Computed values

formula, case, theory, remark, result
a-InGaO (In:Ga = 2:1), "In atom (bonded to 6 O at 2.10 to 2.42 Å), undefected host, quenched structure no. 1", DFT-r2SCAN, "such values missed their lab check, which had only other elements; a learned potential made the glass", indium-115 quadrupolar coupling C_Q 220 MHz; η (EFG) 0.44
low-density a-InGaZnO4 (ρ = 4.75 g/cm³), "In atom (bonded to 5 O; 3.33 Å from the defect) at interstitial H (charge -1; as a hydroxyl; nearest metals Zn at 2.4 Å, In at 2.5 Å, Zn at 2.5 Å, Zn at 2.9 Å and Ga at 3.1 Å)", DFT-r2SCAN, "such values missed their lab check, which had only other elements; a learned potential made the glass; metals trap two of the electrons, and in HSE06 such forms are almost never as stable as charge +1", indium-115 quadrupolar coupling C_Q 216 MHz; η (EFG) 0.79
amorphous In-Ga-Zn oxide (In:Ga:Zn = 3:1:2), "In atom (bonded to 6 O; 3.81 Å from the defect) at an O vacancy holding one H (charge +1; as H on metal; the missing O was bonded to 2 In, 1 Ga and 1 Zn; nearest metals In at 2.0 Å, In at 2.2 Å, Ga at 2.3 Å, Zn at 2.9 Å and Ga at 3.3 Å)", DFT-r2SCAN, "such values missed their lab check, which had only other elements; a learned potential made the glass", indium-115 quadrupolar coupling C_Q 396 MHz; η (EFG) 0.73
non-crystalline In–Ga–Zn oxide with [In]:[Ga]:[Zn] = 2:1:1, "In atom (with a share of the trapped electrons; neighbours O at 2.17 and 2.23 Å; nearest metal Ga at 3.01 Å; 3.64 Å from the defect) at an O vacancy holding one H (charge -1; as H on metal; the missing O was bonded to 1 In and 2 Ga; nearest metals Ga at 1.8 Å, In at 2.1 Å, Ga at 2.7 Å, In at 3.2 Å and Zn at 3.3 Å)", HSE06 on r2SCAN geometries, "such values missed their lab check, which had only other elements; a learned potential made the glass; it may ionize in a larger cell; metals trap two of the electrons, and in HSE06 such forms are almost never as stable as charge +1; includes a lasting rearrangement of the glass", indium-115 quadrupolar coupling C_Q 300 MHz; η (EFG) 0.88
non-crystalline In–Ga–Zn oxide with [In]:[Ga]:[Zn] = 3:1:1, "In atom (bonded to 5 O and 1 H; to 5 O without the defect; 1.88 Å from the defect) at interstitial H (charge -1; as H on metal; nearest metals Zn at 1.7 Å, In at 1.9 Å, Zn at 2.3 Å, In at 2.7 Å and In at 3.3 Å)", DFT-r2SCAN, "such values missed their lab check, which had only other elements; a learned potential made the glass; usually not the lowest form at this charge; includes a lasting rearrangement of the glass", indium-115 quadrupolar coupling C_Q 118 MHz; η (EFG) 0.86
a-InZnO (In:Zn = 1:3), "In atom (bonded to 6 O; to 5 O without the defect; 2.72 Å from the defect) at an O vacancy (charge +2; the missing O was bonded to 2 In and 1 Zn; nearest metals In at 2.3 Å, Zn at 2.3 Å, In at 2.7 Å, Zn at 2.8 Å and Zn at 2.9 Å)", LAK on r2SCAN geometries, "such values missed their lab check, which had only other elements; a learned potential made the glass; the sign means little, as η is near 1", indium-115 quadrupolar coupling C_Q 258 MHz
non-crystalline In–Ga–Zn oxide with [In]:[Ga]:[Zn] = 1:3:2, "In atom (bonded to 5 O; to 6 O without the defect; 2.58 Å from the defect) at an O vacancy holding one H (charge +1; as H on metal; the missing O was bonded to 1 In, 1 Ga and 1 Zn; nearest metals Zn at 1.7 Å, Ga at 2.0 Å, In at 2.6 Å, Ga at 3.1 Å and Ga at 3.2 Å)", HSE06 on r2SCAN geometries, "such values missed their lab check, which had only other elements; a learned potential made the glass", indium-115 quadrupolar coupling C_Q -157 MHz
a-InZnO (In:Zn = 2:1), "In atom (neighbours O at 2.09, 2.11, 2.13 and 2.58 Å; H at 1.88 Å; nearest metal In at 3.37 Å; 1.88 Å from the defect) at an O vacancy holding one H (charge +1; as H on metal; the missing O was bonded to 3 In; nearest metals In at 2.0 Å, In at 2.1 Å, In at 2.8 Å, In at 3.3 Å and In at 3.7 Å)", DFT-r2SCAN, "such values missed their lab check, which had only other elements; a learned potential made the glass", indium-115 quadrupolar coupling C_Q -182 MHz; η (EFG) 0.66
non-crystalline In–Ga–Zn oxide with [In]:[Ga]:[Zn] = 1:1:2, "In atom (bonded to 5 O and 1 H; to 5 O without the defect; 1.85 Å from the defect) at an O vacancy holding two H (charge 0; as two H on metals; the missing O was bonded to 2 In and 2 Zn; nearest metals Zn at 2.1 Å, Zn at 2.2 Å, In at 2.2 Å, In at 2.5 Å and Zn at 3.5 Å)", LAK on r2SCAN geometries, "such values missed their lab check, which had only other elements; a learned potential made the glass", indium-115 quadrupolar coupling C_Q -162 MHz
amorphous In-Ga-Zn oxide (In:Ga:Zn = 5:1:3), "In atom (with a share of the trapped electrons; neighbours O at 2.12, 2.13, 2.14 and 2.19 Å; nearest metal In at 3.02 Å; 1.69 Å from the defect) at an O vacancy (charge 0; the missing O was bonded to 4 In; nearest metals In at 1.7 Å, In at 1.9 Å, In at 2.1 Å, In at 2.6 Å and Zn at 3.2 Å)", HSE06 on r2SCAN geometries, "such values missed their lab check, which had only other elements; a learned potential made the glass; it may ionize in a larger cell", indium-115 quadrupolar coupling C_Q 126 MHz; η (EFG) 0.14
amorphous In-Ga-Zn oxide (In:Ga:Zn = 10:1:1), "In atom (bonded to 4 O at 1.98 to 2.09 Å), defect-free, quenched sample 3", LAK on r2SCAN geometries, "such values missed their lab check, which had only other elements; a learned potential made the glass", indium-115 quadrupolar coupling C_Q -274 MHz
non-crystalline In–Ga–Zn oxide with [In]:[Ga]:[Zn] = 2:2:1, "In atom (bonded to 6 O at 2.09 to 2.39 Å), undefected host, quenched structure no. 6", LAK on r2SCAN geometries, "such values missed their lab check, which had only other elements; a learned potential made the glass", indium-115 quadrupolar coupling C_Q 223 MHz
a-InGaO (In:Ga = 3:1), "In atom (bonded to 5 O and 1 H; to 5 O without the defect; 2.18 Å from the defect) at interstitial H (charge -1; as H on metal; nearest metals In at 1.8 Å, In at 2.2 Å, In at 2.5 Å, In at 3.0 Å and In at 3.1 Å)", LAK on r2SCAN geometries, "such values missed their lab check, which had only other elements; a learned potential made the glass; usually not the lowest form at this charge", indium-115 quadrupolar coupling C_Q 353 MHz
a-InZnO (In:Zn = 1:5), "In atom (bonded to 5 O; 2.84 Å from the defect) at interstitial H (charge -1; as H on metal; nearest metals Zn at 1.6 Å, Zn at 1.7 Å, Zn at 2.7 Å, Zn at 2.8 Å and In at 2.8 Å)", HSE06 on r2SCAN geometries, "such values missed their lab check, which had only other elements; a learned potential made the glass; usually not the lowest form at this charge", indium-115 quadrupolar coupling C_Q -121 MHz
glassy In2O3, "In atom (bonded to 6 O; 3.29 Å from the defect) at interstitial H (charge -1; as a hydroxyl; nearest metals In at 2.6 Å, In at 2.7 Å, In at 3.0 Å, In at 3.2 Å and In at 3.2 Å)", LAK on r2SCAN geometries, "such values missed their lab check, which had only other elements; a learned potential made the glass; it may ionize in a larger cell; metals trap two of the electrons, and in HSE06 such forms are almost never as stable as charge +1; includes a lasting rearrangement of the glass", indium-115 quadrupolar coupling C_Q 259 MHz
a-InZnO (In:Zn = 1:1), "In atom (bonded to 5 O; 3.92 Å from the defect) at an O vacancy holding one H (charge -1; as H on metal; the missing O was bonded to 2 In and 1 Zn; nearest metals In at 1.6 Å, In at 1.8 Å, Zn at 2.3 Å, In at 3.2 Å and In at 3.3 Å)", HSE06 on r2SCAN geometries, "such values missed their lab check, which had only other elements; a learned potential made the glass; the structure isn't a minimum in HSE06; it may ionize in a larger cell; metals trap two of the electrons, and in HSE06 such forms are almost never as stable as charge +1", indium-115 quadrupolar coupling C_Q -214 MHz